Simulation summary

Task: estimate the DFT (r2SCAN) result for orthorhombic CrNbO4 [Cmmm, no. 65].
Answer: volume 11 A^3/atom